Computed values

crystal & symmetry & case & theory & remark & result \\
\hline
bare (10-10) face of AlN & - & C atom (in C2H6N; bonded to 3 H and N; C-N 1.43 Å) of reacted ZrCp(NMe2)3 (split into C9H17N2Zr (on Al and N) and C2H6N (on Al)), coverage = 0.59/nm2 & r²SCAN on r²SCAN+rVV10 geometries & other products may be lower & Bader atomic charge q(C) in the electronic ground state 0.32 e; Bader charge on C in the core-hole state, including the charge of the hole -0.79 e; adsorbate's uptake of Bader electrons in response to core ionisation (overstates the charge transfer) 0.17 \\
vapor-phase ligand metathesis of SiCl3CH3 with Al(CH3)3 giving SiCl2(CH3)2 and Al(CH3)2Cl & - & - & ωB97M-V//ωB97X-D3(BJ) & not checked against measurements & Δ‡H at 298 K (singlet PES, referenced to separated reactants) 76.2 kJ/mol \\
monoclinic zirconium(IV) oxide & P21/c & Ga–C complex (Ga_Zr–C_O), O site (4 × Zr, 2.15–2.27 Å), q = -3 & r2SCAN meta-GGA & such values missed their lab check, which had only other elements & initial-state Zr 3d BE shift vs. pristine bulk (one atom, 2.7 Å from defect center) -1.27 eV; initial-state Zr 3d BE shift vs. pristine bulk (one atom, 2.8 Å from defect center) -1.28 eV; initial-state Zr 3d BE shift vs. pristine bulk (one atom, 2.9 Å from defect center) -1.04 eV; initial-state Zr 3d BE shift vs. pristine bulk (one atom, 3.9 Å from defect center) -0.69 eV \\
a-GaZnO (Ga:Zn = 5:1) & - & Ga atom (bonded to 5 O; 3.16 Å from the defect) at interstitial H (charge -1; as H on metal; nearest metals Ga at 1.6 Å, Ga at 2.7 Å, Ga at 3.2 Å, Ga at 3.2 Å and Zn at 3.4 Å) & r2SCAN meta-GGA & not checked against measurements; a learned potential made the glass; usually not the lowest form at this charge; includes a lasting rearrangement of the glass; without the cell's charged background, about 0.2 eV higher per unit of positive charge; with the core hole its sign may differ & initial-state contribution to the Ga 1s binding energy shift from the average over Ga atoms in the defect-free film -0.60 eV; initial-state Ga 1s core-level binding energy shift relative to the same atom in the defect-free structure -0.45 eV \\
entrance-channel complex of the gas-phase ZrCl4 + GeH3 → ZrCl3 + GeH3Cl abstraction & - & doublet state & PW6B95-D3(BJ)//ωB97X-D3(BJ) & not checked against measurements & enthalpy relative to the separated reactants at 298 K -24.9 kJ/mol \\
single Sb adatom on the Au(100) surface & - & - & RPBE & not checked against measurements & adsorption energy referenced to the isolated gas-phase atom (negative if bound) -3.066 eV \\
initially bare Ge(100), with buckled dimers (p(2×2)), then modified (added HF: 3.1 per nm²) & - & recoil ejection of F from the surface, kick along the outward normal to the F atom, which has 1 F-Ge bond to the surface and is outermost, 1.28 nm² cell at 0 K & HSE06 on r²SCAN geometries & the same calculation in r2SCAN missed its lab check on differences between elements' cohesive energies & unrelaxed binding energy of F (cost of removal as a neutral atom, all atoms fixed) 4.69 eV \\
silicon on the aluminum site near the interface of a-Al2O3 on a-InGa3Zn2O8 & - & z = 0.3 Å into a-Al2O3 (z = 0 at interface 2), bonding neighbors: 4 O & HISS & one site in one model; shallow levels aren't counted & charge state stable throughout the band gap of amorphous InGa3Zn2O8 1 e \\
gas-phase proton-transfer reaction Al(CH3)(OH)Cl + H2O → Al(OH)2Cl + CH4 & - & - & transition-state theory with Eckart tunneling on r²SCAN-D4//ωB97X-D3(BJ) & the same calculation in ωB97M-V missed its lab check on rates & log10 k at 100 °C (high-pressure limit, k in cm³ molecule⁻¹ s⁻¹) -10.7; log10 k at 200 °C (high-pressure limit, k in cm³ molecule⁻¹ s⁻¹) -11.3; log10 k at 300 °C (high-pressure limit, k in cm³ molecule⁻¹ s⁻¹) -11.6; log10 k at 400 °C (high-pressure limit, k in cm³ molecule⁻¹ s⁻¹) -11.8 \\
zinc-blende GaAs & F-43m & Si on As's site next to interstitial Li, charge 0 & r2SCAN meta-GGA & such values missed their lab check, which had only other elements; one k-point can split like atoms by about 0.3 eV & initial-state EB(defective) − EB(pristine) for Ga 2p, averaged over 3 atoms 2.3 Å from the defect center -0.31 eV; initial-state Ga 2p BE shift vs. pristine bulk (one atom, 3.6 Å from defect center) -0.38 eV; initial-state EB(defective) − EB(pristine) for Ga 2p, averaged over 3 atoms 3.8 Å from the defect center 0.12 eV; initial-state Ga 2p BE shift vs. pristine bulk (one atom, 5.5 Å from defect center) 0.11 eV \\
2H-WSe2 (P63/mmc) with Mn on 4.17% of the W sites (6.7×10²⁰ cm⁻³) & - & bulk layered crystal, periodic array of neutral dopants, at the undoped r2SCAN+rVV10 lattice, site symmetry mm2 & r²SCAN+rVV10 & not checked against measurements; another form is close in energy, and other methods may prefer it & mean linear eigenstrain of the cell -0.020 %; eigenstrain along the c axis -0.171 %; stress-free strain perpendicular to c 0.056 %; (Δa/a)/N_dopant -0.29 Å3; computed strain-only band gap change ΔEg on doping -0.009 eV \\
the reaction SiCl2I* → SiCl2* + I* on Sc/Si-terminated ScSi(010) (axes c < a < b) & - & - & rev-vdW-DF2 & this method missed its lab check; further bonds break past the saddle & forward activation barrier from the adsorbed reactant 0.11 eV \\